DFT results

We ran DFT (PBEsol) on AlCu3 (space group Pmm2) and found that its formation energy is -0.16 eV/atom. Experimentally, AlCu3 (phase not stated) has a formation enthalpy of -16.8 kcal/mol (298 K). We ran PET-MAD-S 1.6 (machine-learned potential) on AlGaNP (space group R3m) and found that its formation energy is -0.34 eV/atom. We ran DFT (r2SCAN) on NiCsAs<sub>2</sub>Te<sub>7</sub> (space group C2) (remark: doubtful: it includes the strain energy of another functional's geometry) and found that its formation energy is -0.14 eV/atom. We ran DFT (r2SCAN) on BiSnBaNaO<sub>6</sub> (space group F-43m) (remark: doubtful: it includes the strain energy of another functional's geometry) and found that its formation energy is -1.83 eV/atom. When Zn<sub>6</sub>Se<sub>3</sub>TeS<sub>2</sub> (space group P2) is calculated with DFT (r2SCAN), the formation energy is -0.64 eV/atom. We ran MACE-MPA-0 (machine-learned potential) on Ni<sub>4</sub>GeSi (space group P-6m2) and found that its formation energy is -0.38 eV/atom. When HgO (space group Imm2) is calculated with DFT-LDA (remark: doubtful: it includes the strain energy of another functional's geometry), the formation energy is -0.40 eV/atom. Experimentally, HgO (Pnma) has a formation enthalpy of -90.8 kJ/mol (298 K). We ran DFT (PBE) on Al<sub>8</sub>Cr<sub>4</sub>Ho (space group I4/mmm) and found that its formation energy is -0.21 eV/atom. When Ni<sub>2</sub>PtTaSi<sub>4</sub> (space group Pm) is calculated with DFT (PBEsol), the formation energy is -0.43 eV/atom. When HgCdSSe (space group R3m) is calculated with PET-OMat-S+D3(BJ) (machine-learned potential), the formation energy is -0.39 eV/atom. When Sn<sub>2</sub>Si<sub>3</sub> (space group R3m) is calculated with DFT (PBE), the formation energy is 0.18 eV/atom. When NbZrN<sub>2</sub> (space group P3m1) is calculated with optB86b-vdW (remark: doubtful: it includes the strain energy of another functional's geometry), the formation energy is -1.60 eV/atom.